Calculated properties

rev-vdW-DF2 gives MoN adsorbed on the Mo (110) facet a nearest-neighbour distance from adsorbate Mo to surface Mo of 2.44 angstrom, a minimum adsorbate–surface N–Mo distance of 2.04 angstrom and an intramolecular Mo–N bond length of the adsorbed species of 2.03 angstrom.